Calculated properties

LAK on r²SCAN geometries run on amorphous In-Ga-Zn oxide (In:Ga:Zn = 2:3:1), Ga atom (bonded to 4 O at 1.80 to 1.90 Å), defect-free, quenched sample 6 (remark: such values missed their lab check; a learned potential made the glass) finished: C_Q(⁷¹Ga) = 27.6 MHz
ωB97M-V/SMD//B3LYP-D4 run on cleavage of the Ge–Si bond by aqueous NH₂O⁻ in the GeH₂(OH)-SiH₃ cluster model of SiGe, extra explicit waters: 3, etchant: 1 M, mechanism: associative (remark: this method missed its lab check; ωB97M-V's barriers for Ge and SiGe are far above those from measured etch rates) finished: ΔE‡_elec(gas) contribution to ΔG‡ (25 °C) = -19.7 kJ mol⁻¹, continuum solvation term of the activation Gibbs energy ΔG‡ at 25 °C = 56.5 kJ mol⁻¹, ΔZPE‡ at 25 °C = -4.9 kJ mol⁻¹, thermal correction to ΔH‡ at 25 °C (ZPE not included) = 1.4 kJ mol⁻¹, entropy term (-TΔS) of the free energy barrier at 25 °C = 47.8 kJ mol⁻¹
r²SCAN+rVV10 on rev-vdW-DF2 geometries run on bare SnO₂(110) in the rutile structure, ordered monolayer of the sulfonic acid C12H26O3S (R-SO3H → RSO3* + H*, R = dodecyl, H* on a surface anion) (remark: not checked against measurements; sensitive to the slab's thickness; a small difference, which magnifies errors) finished: ΔE per added molecule (2.33 → 3.11 molecules/nm², ΔE < 0 favorable) = -3.0 eV
HSE06 hybrid DFT run on α-aluminum oxide [R-3c, rhombohedral], defect pair of silicon substituting for aluminum and carbon substituting for oxygen, charge +2, spin 1/2, about C1 symmetry, nucleus: C with 1 O at 1.53 Å, 1 Si at 1.87 Å and 2 Al at 2.07 to 2.09 Å, part of the defect and with the most spin finished: ¹³C hyperfine A-tensor eigenvalue closest to zero = -0.34 MHz, ¹³C hyperfine principal value A_2 (intermediate in magnitude) = 2.41 MHz, largest-magnitude principal value of the ¹³C hyperfine tensor = 215 MHz, core-polarization contribution to the ¹³C isotropic hyperfine coupling constant = -80.8 MHz
transition-state theory on HSE06-D3(BJ) on r²SCAN+rVV10 geometries run on single H₂S molecule on free-standing monolayer hexagonal BN with a ten-atom hole made of two fused rings, each of the 8 atoms at its rim capped by one H, after relaxation the defect differs on its two sides, one called upper (remark: not checked against measurements; rough, by a factor of ten or more; no tunnelling) finished: per-pore rate of crossing the membrane barrier as log₁₀(r/s⁻¹), from the free gas at 25 °C and 1 bar = -2.0, per-pore rate of crossing the membrane barrier as log₁₀(r/s⁻¹), from the free gas at 400 °C and 1 bar = 2.3
r²SCAN + transition-state theory with r²SCAN vibrations run on WSi2 [I4/mmm], W vacancy (remark: this method missed its lab check on diffusion in compounds; uses lower magnetic states in which it wasn't relaxed) finished: log10 of the defect diffusivity in the basal plane in cm²/s at 300 °C = -54.9
rev-vdW-DF2//r²SCAN+rVV10 run on ZnF2(101), reaction Zn* + F* + Sn(acac)2(g) → Zn(acac)* + SnF(acac)(g) at a top Zn atom (originally bonded to 5 F), 1.32 nm² cell (remark: not checked against measurements) finished: reaction energy of the ligand's uptake = -0.64 eV
transition-state theory with Eckart tunneling on r²SCAN-D4//ωB97X-D3(BJ) run on gas-phase silylation Rh(Me-amd)(CO)2 + Si2H6 → Rh(SiH3)(CO)2 + SiH3N(C(CH3)(NCH3))(CH3), Me-amd: N,N'-dimethylacetamidinate (remark: not checked against measurements; another path may be far faster) finished: log₁₀ of the rate coefficient in cm³ molecule⁻¹ s⁻¹ at 100 °C in the high-pressure limit = -20.8, log₁₀ of the rate coefficient in cm³ molecule⁻¹ s⁻¹ at 200 °C in the high-pressure limit = -19.6, log₁₀ of the rate coefficient in cm³ molecule⁻¹ s⁻¹ at 300 °C in the high-pressure limit = -18.7, log₁₀ of the rate coefficient in cm³ molecule⁻¹ s⁻¹ at 400 °C in the high-pressure limit = -18.1
r²SCAN+rVV10 run on clean (111) surface of rhodium, surface Rh atom (bonded to 9 Rh, and to Cl and W of the adsorbate; 0.1 Å above the adsorbate-free surface's top heavy atom; one of 2 alike) beside the adsorbed product of the step WCl5 → WCl4* + Cl*, coverage 1.01 × 10¹⁴ cm⁻² (remark: the product may have lower forms) finished: d_min(Rh–Rh) = 2.65 angstrom, largest bond length d(Rh–Rh) = 2.79 angstrom, Rh(surface)-Cl(adsorbate) bond distance = 2.44 angstrom, Rh(surface)-W(adsorbate) bond distance = 2.70 angstrom
r²SCAN ΔSCF on r²SCAN+rVV10 geometries run on NH₂/NH-terminated β-Si₃N₄(0001) with 6.0 NH₂ nm⁻² and 6.0 NH nm⁻², O atom (bonded to C and Ti; accepting an H bond from N; one of 4 alike) of intact adsorbed Ti(OMe)4, coverage 0.67 × 10¹⁴ cm⁻² (remark: its lab check passed, but had no case like this) finished: O 1s core ionization energy (relative to the vacuum level of the surface with no adsorbate, calibrated using one experimental peak) = 535.25 eV
PBEsol on rescaled r²SCAN geometries run on PtAl2 [Fm-3m], interstitial Cl, Cl takes a site of Pt and pushes that atom out, under 1 bar of Cl2, if no compound forms (remark: not checked against measurements; the lowest interstitial has a host atom off its site, which may take a high barrier to reach; in the undisturbed crystal it would dissolve less, bind to vacancies much more strongly and perhaps move faster) finished: base-10 logarithm of the solid solubility of chlorine at 100 °C in atoms per matrix atom = -7.5, base-10 logarithm of the solid solubility of chlorine at 400 °C in atoms per matrix atom = -5.6, base-10 logarithm of the solid solubility of chlorine at 800 °C in atoms per matrix atom = -4.7
harmonic transition-state theory on optB88-vdW//rev-vdW-DF2 run on the reaction Si2H6* + F* → SiH3SiH2* + HF* on Ru(0001) precovered with 11.8 F per nm², 1.02 nm² cell (remark: the same calculation in rev-vdW-DF2 missed its lab check on clean surfaces' barriers; an adsorbed state may be short-lived; only an estimate, as no saddle converged) finished: base-10 logarithm of the per-site reverse rate constant in s⁻¹ at 300 °C and unit coverages = -4.7